Computed values

When the gas-phase reaction AlCl3 → AlCl2 + Cl is calculated with a collision-limit estimate on CCSD(T)//PBE0-D3(BJ) with Lindemann falloff (remark: not checked against measurements), the log10(k_max / s⁻¹) at 300 °C in 100 Pa N₂, with k_max an upper bound on the rate constant is -29.6.